BaPb₂Cl₆ in No. 157 by the Bethe-Salpeter equation (on r2SCAN's bands) → binding energy of the lowest singlet exciton by the Bethe-Salpeter equation 0.423 eV, height of the first bright exciton above the lowest singlet 338 meV, height of the lowest singlet exciton above the lowest triplet 228.4 meV
GeSi₂O₆ in No. 144 by DFT (r2SCAN) → energy of formation -2.59 eV/atom
silicon pyrophosphate in No. 14 by hybrid DFT (HSE06) → calculated least direct gap 7.50 eV
Rb₄Au₃Br in No. 229 by r2SCAN+rVV10 → density 6.33 g/cm³, energy above competing phases 25 meV/atom, cohesive energy 2.70 eV/atom
Ga₂SbP in No. 115 by hybrid DFT (HSE06) (remark: without LO-TO splitting) → top optical phonon 331 cm-1
MgAlSiN3 in Cc by DFT (PBEsol) → largest longitudinal piezoelectric stress coefficient 1.86 C/m², largest longitudinal piezoelectric strain coefficient 8.5 pC/N, largest longitudinal piezoelectric voltage coefficient 74.1 mV m/N, largest piezoelectric shear coefficient 10.1 pC/N, hydrostatic piezoelectric coefficient 1.7 pC/N, largest coupling of a longitudinal thickness vibration 10.8 %
IrI₂Cl in No. 2 by r2SCAN+rVV10 → net moment 0.00 μB/atom
Na5Li4Ta3S12 in I-42m by hybrid DFT (HSE06) → calculated band gap 3.59 eV